{"formula": "H interstitial in an amorphous In-Sn mixed oxide (In:Sn = 1:1 by moles of metal)", "case": "mean over sites", "xc": "DD-PBE0 + transition-state theory with r2SCAN prefactors", "remark": "a learned potential made the glass; not checked against measurements", "log10 of the proton hop rate (s⁻¹) to another O, lowest-barrier hop, charge state +1, 100 °C": 3.5, "log10 of the proton hop rate (s⁻¹) to another O, lowest-barrier hop, charge state +1, 250 °C": 6.3, "log10 of the proton hop rate (s⁻¹) to another O, lowest-barrier hop, charge state +1, 400 °C": 7.8}
{"formula": "O vacancy holding two H in amorphous In-Ga-Zn oxide (In:Ga:Zn = 10:1:1)", "case": "mean over sites", "xc": "HISS + transition-state theory with r2SCAN prefactors", "remark": "a learned potential made the glass; not checked against measurements; in r2SCAN it would probably ionise first at some sites; a larger cell would probably lower r2SCAN's barrier at most sites", "common logarithm of the lowest-barrier rate per second for one of two metal-bound H moving to form a hydroxyl, the other H staying on metal, q = 0, 100 °C": -7.6, "common logarithm of the lowest-barrier rate per second for one of two metal-bound H moving to form a hydroxyl, the other H staying on metal, q = 0, 250 °C": -1.6, "common logarithm of the lowest-barrier rate per second for one of two metal-bound H moving to form a hydroxyl, the other H staying on metal, q = 0, 400 °C": 1.7}